First-principles data

Calculations on a 2-atom Ir cluster on hydroxylated α-Al2O3(0001), with 15.3 bridging OH per nm² (lowest form found, unreacted with the surface) with r2SCAN+rVV10 (remark: this method missed its lab check; the intact adatom is only metastable) yield a cluster binding energy per atom vs. separated adatoms on the surface (positive = bound) of 1.64 eV and a single-atom removal energy, referenced to an isolated adatom on the surface of 3.28 eV.

Calculations on fluorine atoms randomly occupying tungsten lattice sites in tungsten (W) [Im3̄m] (6.0 per 100 lattice sites) with r2SCAN on PBEsol geometries (remark: many defects may have changed form on relaxing) yield an approximate W share of the projected DOS at the Fermi level of 99 % and an approximate F share of the projected DOS at the Fermi level of 1 %.

Calculations on Mn diffusion along the Σ9 (114)[11̄0] STGB in fcc Cu with r²SCAN (remark: this method missed its lab check; may depend on the cell's width) yield an activation energy in the easiest direction minus the bulk value of -0.32 eV and a minimum Qgb plus segregation energy, relative to lattice diffusion of -0.61 eV.

With r2SCAN-D4//ωB97X-D3(BJ), we obtain for the precursor complex for gas-phase conversion of MoO₂Br₂ and Si(NH₂)₃ into MoOBr₂ and Si(O)(NH₂)₃ (doublet; second reactant: a molecular model of a K centre, which is a threefold Si with an unpaired electron; surface modeled: silicon nitride) (remark: not checked against measurements) a H_rel (298 K, separated reactants as zero) of -83.0 kJ/mol.

Calculations on cadmium substituting for gallium complexed with magnesium substituting for gallium (Cd_{Ga}–Mg_{Ga}) in gallium nitride (GaN) (charge 0, spin 1, about Cs symmetry, nucleus: N with 2 Ga at 1.92 Å, 1 Mg at 2.06 Å and 1 Cd at 2.21 Å, with the most spin) with PBEsol on HSE06 geometries yield an isotropic ¹⁴N hfcc of 5.30 MHz, a ¹⁴N anisotropic hyperfine constant b (A∥ = a + 2b) of 7.03 MHz, a ¹⁴N quadrupole coupling constant e²qQ/h of 2.15 MHz and an integrated spin magnetization in the atom's Voronoi volume of 0.421 electrons.

Calculations on three-coordinated Si defect (2 × Si, 1 × O neighbors) near the interface of Si(001) with HfSiO₄ (0.6 Å into the Si from interface 2, the lower (001) face of Si against HfSiO4, total charge 0, reaction: Si• + H2 → Si-H + H) with r²SCAN (remark: one path at one site in one model; the same calculation in HSE06 missed its lab check) yield a reaction energy referenced to isolated reactants, with the products fully separated of 1.16 eV.

Calculations on the gas-phase protolysis WBr4Cl + HCl → WBr3Cl2 + HBr with r2SCAN-D4//ωB97X-D3(BJ) (remark: the same calculation in ωB97M-V missed its lab check on transition metals' reaction enthalpies; strong spin-orbit coupling is left out) yield a ΔH of reaction at 298 K of 1.1 kJ/mol.

Calculations on an O atom (bonded to C, and to 2 Mo of the surface; one of 2 alike) of intact adsorbed Cr(CO)6 on bare Mo(110) (coverage 0.89 per nm²) with RPBE ΔSCF on r2SCAN+rVV10 geometries (remark: its lab check passed, but had no case like this) yield an O 1s BE (vs. EF, one-point calibration to experiment) of 531.33 eV.

With harmonic transition-state theory on optB88-vdW//rev-vdW-DF2, we obtain for the reaction Al(N(CH3)2)I* → AlI* + N(CH3)2* on Al/Cu-terminated η2-CuAl(001) (axes b < c < a) (remark: the same calculation in rev-vdW-DF2 missed its lab check on barriers; a lower path, on which other bonds change too, may exist) a log10(k1/s⁻¹), forward step, T = 200 °C of 1.8, a log10(k1/s⁻¹), forward step, T = 300 °C of 3.9, a log10(k1/s⁻¹), forward step, T = 400 °C of 5.4 and a log10 of the reverse rate constant in s⁻¹ at 300 °C, per site at unit coverages of 7.5.

With r2SCAN+rVV10, we obtain for polar orthorhombic (Pca21) Hf₀.₅Zr₀.₅O₂ with N on 3.12% of the anion sites and compensating vacancies on 1.56% of the O sites ((111) film at +2% biaxial strain, one quasi-random Hf16Zr16O61N2 cell) an average AIM (Bader) charge of Hf of 2.72 e, an average AIM (Bader) charge of Zr of 2.67 e, an average AIM (Bader) charge of O of -1.36 e and an average AIM (Bader) charge of N of -1.71 e.

With r2SCAN on HSE06 geometries, we obtain for yttrium substituting for hafnium complexed with a hydrogen interstitial (Y_{Hf}–Hᵢ) in ordered Hf₀.₅Zr₀.₅O₂ [Pc] (polar orthorhombic phase, Hf and Zr in alternate (001) planes, charge -1, spin 1/2, about C1 symmetry, nucleus: Zr with 7 O at 2.03 to 2.30 Å, 3.55 Å from the atom with the most spin) (remark: not checked against measurements; this charge is never the stable one; the sign means little, as η is near 1) a ⁹¹Zr nuclear quadrupole coupling constant (NQCC) of 21.0 MHz.

With HSE06-D3(BJ)//r2SCAN+rVV10, we obtain for the reaction Mn* + AlCl3(g) → [1 Al in Mn's place, with 1 Cl adsorbed]* + MnCl2(g) at a top Mn atom (originally bonded to 5 O) on bare MnO(100) (1.35 nm² cell) (remark: not checked against measurements) a reaction energy ΔE of the surface conversion of -1.24 eV.

Calculations on the gas-phase reaction PtF₆ + HI → PtF₅I + HF with ωB97M-V//ωB97X-D3(BJ) (remark: this method missed its lab check on transition metals' reaction enthalpies; strong spin-orbit coupling is left out) yield a ΔH of reaction at 298 K of -217.6 kJ/mol, a free enthalpy of reaction ΔrG at 100 °C and 1 bar of -224.3 kJ/mol, a free enthalpy of reaction ΔrG at 200 °C and 1 bar of -225.7 kJ/mol, a free enthalpy of reaction ΔrG at 300 °C and 1 bar of -227.2 kJ/mol and a free enthalpy of reaction ΔrG at 400 °C and 1 bar of -228.6 kJ/mol.

Calculations on beryllium substituting for gallium complexed with germanium substituting for gallium (Be_{Ga}–Ge_{Ga}) in β-gallium oxide [C2/m] (charge 0, on the Ga site with 4 O at 1.84 to 1.87 Å) with r²SCAN yield a Bader effective charge of an individual O atom at a distance of 3.1 Å from the defect center of -1.29 e, a Bader effective charge of an individual Ga atom at a distance of 3.5 Å from the defect center of 1.99 e, a Bader effective charge of an individual O atom at a distance of 3.6 Å from the defect center of -1.30 e, a mean Bader charge per atom for 2 Ga atoms lying 4.1 Å from the defect center of 1.98 e, a Bader effective charge of an individual Ga atom at a distance of 4.4 Å from the defect center of 1.91 e and a Bader effective charge of an individual Ga atom at a distance of 4.6 Å from the defect center of 1.91 e.

With LDA on r2SCAN+rVV10 geometries, we obtain for tetragonal (P4mm) PbTiO₃(001) sandwiched between short-circuited Pt(001) electrodes (17 cation planes thick, ending in PbO, fcc Pt strained to fit the film, abrupt single-domain model, with Ba in place of all the outermost cations at its top interface, polarized toward the top interface) (remark: not checked against measurements; carriers spilled into the film in r2SCAN+rVV10, so barriers and fields reflect a pinned band edge, not the interface) a Φn(top interface) − Φn(stoichiometric top interface) of -0.85 eV.

Calculations on a Zn atom (bonded to 4 O; 2.70 Å from the defect) at interstitial H (charge -1; as a hydroxyl; nearest metals Ga at 2.5 Å, Zn at 2.6 Å, Zn at 2.7 Å, Ga at 2.7 Å and Ga at 3.6 Å) in a-GaZnO (Ga:Zn = 1:1) with r²SCAN (remark: such values missed their lab check; a learned potential made the glass; metals trap two of the electrons; includes a lasting rearrangement of the glass) yield an electric quadrupole interaction constant C_Q(⁶⁷Zn) of -18.0 MHz and an electric-field-gradient (EFG) asymmetry η of 0.37.